## low quartz (SiO2), nearest-neighbor Na_i–B_Si pair, in the q = 0 charge state
DFT (r2SCAN) results
avg. Bader charge (2 O sites, 1.3 Å from defect center): -1.62 e
Bader charge of one O atom 2.2 Å from the defect center: -1.62 e
Bader charge of one O atom 2.6 Å from the defect center: -1.62 e
Bader charge of one Si atom 2.6 Å from the defect center: 3.25 e
Bader charge of one Si atom 2.9 Å from the defect center: 3.26 e
avg. Bader charge (2 O sites, 3.0 Å from defect center): -1.64 e

## α-Al2O3, nearest-neighbor C_O–C_Al pair, charge -1, atom: O with 1 C at 1.46 Å and 3 Al at 1.98 to 2.09 Å, 1.5 Å from the defect
DFT (r2SCAN) results
ground-state Bader charge of O: -1.41 e
shift in the QTAIM atomic charge of O from its value in the defect-free crystal: 0.26 e

## monoclinic InGaZnO4 [P2/m, no. 10], point defect Sn_Ga, Ga and Zn ordered in rows, charge +1, atom: O with 1 Ga at 1.92 Å, 2 Zn at 2.04 Å and 1 Sn at 2.12 Å, 2.1 Å from the defect
DFT (r2SCAN) results
ground-state Bader charge of O: -1.30 e
shift in the QTAIM atomic charge of O from its value in the defect-free crystal: 0.00 e

## bare (-111) surface of monoclinic HfO2, surface O atom (bonded to 2 Hf, and to Hf of the adsorbate; 0.1 Å above the adsorbate-free surface's top heavy atom) beside intact adsorbed Hf(NMe2)4, surface coverage 0.76 nm⁻²
r2SCAN on r2SCAN+rVV10 geometries results
ground-state Bader charge of O: -1.31 e
QTAIM charge of O in the presence of the core hole, including the hole's charge: -0.79 e